DFT results

## N replacing O near the interface of an amorphous HfO2 layer on amorphous InGaZn4O7, interface 2, depth 2.9 Å into a-InGaZn4O7, CN(Ga) = 1, CN(Zn) = 3
DFT-HSE06 results
remark: one site in one model; a metastable level; the glass itself may hold the carrier; this method missed its lab check
vertical CTL (0 → -1) referenced to the VBM of a-InGaZn4O7: 3.19 eV
energy gained by relaxing the defect in charge state -1 from the geometry of charge state 0: 1.43 eV
vertical CTL (-1 → 0) referenced to the VBM of a-InGaZn4O7: 0.63 eV
energy gained by relaxing the defect in charge state 0 from the geometry of charge state -1: 1.13 eV
1D configuration coordinate offset ΔQ, charge states 0/-1: 7.4 amu^½ Å